Computed values

Within r2SCAN+U, La$_2$Mn$_2$O$_7$ (Fd-3m) is found to have a cell volume per atom of 12.4 Å³/atom.